Simulation summary

With r²SCAN+rVV10, we obtain for O3/F-covered GaN(0001), 3 F per 4 top Ga (molecularly adsorbed at 0.95 per nm²) (remark: the gap nearly closes, so it's sensitive to the cell and method; the slab has an unscreened polarization field; a bond of the surface opens) a shortest bond from adsorbate O to surface Ga of 2.00 Å and a largest change in O-O bond length on adsorption of 0.117 Å.